Q: What does EAM (force field) give for a (001)-oriented monoclinic W4Mo3 surface in C2/m (slab thickness = 5.2 Å)?
A: The specific surface energy is 3.32 J/m².

Q: What does LDA give for a (111)-oriented cubic Co3Ni surface in Pm-3m (slab thickness = 6.0 Å) (remark: doubtful: it includes the strain energy of another functional's geometry)?
A: The specific surface energy is 3.08 J/m².

Q: What does HSE06 give for a (010)-oriented orthorhombic TiTaMo4 surface in Cmmm (slab thickness = 19.1 Å) (remark: doubtful: it includes the strain energy of another functional's geometry)?
A: The specific surface energy is 4.36 J/m².

Task: estimate the MACE-MPA-0 (machine-learned potential) result for the (010) surface of CoCu2Al4 in Cm (6.9 Å film).
Answer: specific surface energy 1.50 J/m²

Task: estimate the r2SCAN+D3(BJ)-ATM result for a (11-20)-oriented rhombohedral ScO surface in R-3m (slab thickness = 9.8 Å).
Answer: specific surface energy 1.37 J/m²

Q: What does MACE-MPA-0 (machine-learned potential) give for a (110)-oriented tetragonal Ti3NbFe2 surface in P4/mmm (slab thickness = 4.1 Å)?
A: The specific surface energy is 2.01 J/m².

Q: What does PET-OMat-S (machine-learned potential) give for a (100)-oriented tetragonal Zn4O3S surface in I-42m (slab thickness = 11.9 Å)?
A: The specific surface energy is 1.42 J/m².

Task: estimate the PBEsol result for a (11-20)-oriented hexagonal LaNiSb surface in P63/mmc (slab thickness = 6.5 Å).
Answer: specific surface energy 1.28 J/m²

Q: What does SG4 give for a (001)-oriented monoclinic MgIrO4 surface in P21/c (slab thickness = 7.5 Å) (remark: doubtful: it includes the strain energy of another functional's geometry)?
A: The specific surface energy is 1.33 J/m².

Q: What does WC give for a (110)-oriented tetragonal Ta2AuAl surface in P4mm (slab thickness = 10.1 Å) (remark: doubtful: it includes the strain energy of another functional's geometry)?
A: The specific surface energy is 2.20 J/m².

Task: estimate the PBEsol result for a (001)-oriented orthorhombic TiAl2 surface in Pmmn (slab thickness = 8.4 Å).
Answer: specific surface energy 1.58 J/m²

Task: estimate the r2SCAN+SOC result for the (100) surface of ZrIrP in Pnma (13.0 Å film) (remark: doubtful: it includes the strain energy of another functional's geometry).
Answer: specific surface energy 2.45 J/m²